DFT results

## Au2 Br4 K1 Rb5 (C2/m)
HSE06 results
remark: doubtful
mean electron effective mass: 0.71 m_e

## As1 F1 O1 (Cc), under biaxial strain of +3% in the (100) plane, other dimensions fixed
PBEsol+D3(BJ) results
mean electron effective mass: 0.87 m_e

## wurtzite AlAs (P63mc), -2% uniaxial strain along [0001]
rVV10 results
mean electron effective mass: 0.18 m_e
measured: unstrained AlAs (F-43m): electron mass = 0.71 m_e (low temperature)

## Cd5 S1 Se5 Zn1 (P3m1), -2% biaxial strain parallel to (0001)
GLLB-SC results
mean electron effective mass: 0.11 m_e

## HfWO5 (Pm), -1% biaxial strain in the (001) plane
r²SCAN results
remark: doubtful
mean electron effective mass: 1.19 m_e

## Al2 O7 Ti2 (C2/c), uniaxially strained by +2.25% along [001]
r²SCAN results
remark: doubtful
mean electron effective mass: 4.76 m_e

## Hg2 Mg4 Se1 Te5 (Cm)
GGA-PBEsol results
mean electron effective mass: 0.09 m_e

## Ge1 O4 Sc2 (Fd-3m)
HSE06 results
mean electron effective mass: 0.95 m_e

## 1T-SnSe2 (P-3m1), -0.75% biaxial strain in the (10-10) plane
rev-vdW-DF2 results
remark: doubtful: the gap is so narrow that the bands may be inverted
mean electron effective mass: 0.25 m_e
measured: unstrained SnSe2 (trigonal, P-3m1): electron mass = 0.4 m_e

## MgAl2O4 (R3m)
GGA-PBEsol results
mean electron effective mass: 0.40 m_e

## Cs2 S4 Sc1 Y1 (P-3m1)
GGA-PBEsol results
mean electron effective mass: 0.53 m_e

## C14H10B2Cl4O4 (P-1)
rVV10 results
remark: doubtful
mean electron effective mass: 3.99 m_e

## cadmium monosulfide (CdS) (R3m), at 6 GPa
HSE06 results
mean electron effective mass: 0.18 m_e
measured: CdS (hexagonal, P63mc) at ambient pressure: electron mass = 0.21 m_e

## Cs2 Si1 Zn1 (Cmcm)
r²SCAN results
remark: doubtful
mean electron effective mass: 0.49 m_e

## I6 Se2 Sn5 (C2/m)
rev-vdW-DF2 results
mean electron effective mass: 0.45 m_e

## calcium fluoride hydride (CaHF) (Pmmn)
TASK results
remark: doubtful
mean electron effective mass: 1.67 m_e

## Cd1 Cl6 In1 Ti1 (P312)
TASK results
remark: doubtful
mean electron effective mass: 2.66 m_e

## Ge2 O8 Ti1 Zr1 (I-4), -1.2% biaxial strain parallel to (001)
HSE06 results
remark: doubtful
mean electron effective mass: 7.99 m_e

## tungsten(IV) selenide (WSe2) (P-6m2), +3% biaxial strain parallel to (0001)
r2SCAN+D3(BJ) results
mean electron effective mass: 0.44 m_e

## stannic sulfide (SnS2) (R-3m)
TASK results
mean electron effective mass: 0.54 m_e

## Be3 Hg1 S3 Te1 (P3m1)
GGA-PBEsol results
mean electron effective mass: 0.24 m_e

## Hf2 O8 Ti1 Zr1 (P-42m), +1% biaxial strain parallel to (001)
r²SCAN results
remark: doubtful
mean electron effective mass: 2.84 m_e

## magnesium orthostannate (Mg2SnO4) (C2/m), uniaxially strained by +1.5% along [100]
r²SCAN results
mean electron effective mass: 0.32 m_e

## C20H13Br2N (P-1)
rVV10 results
remark: doubtful
mean electron effective mass: 4.14 m_e

## As1 Cl2 F1 O1 (P21/c), at 1 GPa
r2SCAN+D3(BJ) results
mean electron effective mass: 0.85 m_e

## Na1 Nb1 S2 (P-6m2), -1% biaxial strain parallel to (0001)
HLE17 results
mean electron effective mass: 0.69 m_e

## Al1 Ga2 N4 Sc1 (Pm), under +2.25% shear between [100] and [010]
GLLB-SC results
mean electron effective mass: 0.29 m_e

## B3 Ga2 N6 Sc1 (P-62m)
r2SCAN+D3(BJ) results
mean electron effective mass: 0.39 m_e

## H4 I4 Se1 Te3 Zr4 (R3m)
r2SCAN+rVV10 results
mean electron effective mass: 0.72 m_e

## aluminum orthoarsenate (AlAsO4) (C2221), -2% biaxial strain parallel to (001)
r²SCAN results
mean electron effective mass: 0.53 m_e

## In4SiO8 (C2/m), at 16 GPa
mBJ results
mean electron effective mass: 0.32 m_e

## α-Zn3P2 (P42/nmc), -1% biaxial strain in the (001) plane
GGA-PBEsol results
remark: doubtful: the gap is so narrow that the bands may be inverted
mean electron effective mass: 0.16 m_e